DFT results

Pd2NiF8 (space group C2/m)
functional: HISS
remark: not the ground state
highest spin moment of any atom: 1.786 Bohr magnetons

L12 CrPt₃ (space group Pm3̄m, No. 221), (311) face, film 3.5 angstroms in thickness
functional: hybrid DFT (HSE06)
remark: doubtful: the result may have an error that comes from the set-up or the analysis
highest spin moment of any atom: 3.598 Bohr magnetons

Li₂UN₂ (space group P3̄m1, No. 164), (112̄0) face, film 3.4 angstroms in thickness
functional: HSEsol
highest spin moment of any atom: 1.250 Bohr magnetons

Mg2CrCo3S8 (space group R-3m)
functional: DFT-PBEsol
remark: not the ground state
highest spin moment of any atom: 2.625 Bohr magnetons